Computed values

thermal ALD of TiSi2 on Si-terminated C54-TiSi2(111) from TiCpCl3, then SiH3CH3, doses: 10 Pa for 2 s then 100 Pa for 10 s, with 5 s purges
functional: a mean-field microkinetic model on RPBE//rev-vdW-DF2 (worse than guessing on published processes)
remark: this model missed its lab check; the model has no sink for the precursor's carbon, so any that stays limits growth; saturation is unsure, as dense layers rebuild the surface; no growth of TiSi2, with solid C favoured; that may be false, as this functional puts deposition too far uphill
net Si growth per cycle at 200 °C: 0.00 atoms/nm²
net Ti growth per cycle at 200 °C: 0.00 atoms/nm²
net Si growth per cycle at 300 °C: 0.00 atoms/nm²
net Ti growth per cycle at 300 °C: 0.00 atoms/nm²
net Si growth per cycle at 400 °C: 0.00 atoms/nm²
net Ti growth per cycle at 400 °C: 0.00 atoms/nm²

TaSi2 thermal ALD (substrate: Si-terminated TaSi2(10-12), first pulse: Ta(N(CH3)2)5, second pulse: Si3H8), doses: 10 Pa for 2 s then 100 Pa for 10 s, with 5 s purges
functional: a mean-field microkinetic model on RPBE//rev-vdW-DF2 (worse than guessing on published processes)
remark: this model missed its lab check; the model has no sink for the precursor's carbon, so any that stays limits growth; saturation is unsure, as dense layers rebuild the surface; no growth of TaSi2; that may be false, as this functional puts deposition too far uphill
net Si growth per cycle at 400 °C: 0.00 atoms/nm²
net Ta growth per cycle at 400 °C: 0.00 atoms/nm²

thermal atomic layer deposition of WSi2 from WCl5 followed by Si3H8 on the Si-terminated (112) surface of tetragonal WSi2, doses: 10 Pa for 2 s then 100 Pa for 10 s, with 5 s purges
functional: a mean-field microkinetic model on optB88-vdW//rev-vdW-DF2 (worse than guessing on published processes)
remark: this model missed its lab check; some by-products' volatility is assumed; saturation is unsure, as dense layers rebuild the surface; no growth of WSi2; that may be false, as this functional puts deposition too far uphill
net Si growth per cycle at 100 °C: 0.00 atoms/nm²
net W growth per cycle at 100 °C: 0.00 atoms/nm²
net Si growth per cycle at 200 °C: 0.00 atoms/nm²
net W growth per cycle at 200 °C: 0.00 atoms/nm²